First-principles data

According to r2SCAN meta-GGA, Nb_Hf^0 in orthorhombic NbHfN2 (Pbcm) (32 atoms per supercell, pure elements as reference) has a defect formation enthalpy ΔH_f of 1.18 eV.